Q: What does r²SCAN give for the (10-10) surface of Co2Ga2Ge (P-3m1) (13.7 Å film)?
A: The density of states within about 0.2 eV of the Fermi energy is 0.735 states/eV per atom.

Task: estimate the HISS result for rhombohedral Nb6Cu7 (R-3m, no. 166).
Answer: calculated bandgap energy 0.00 eV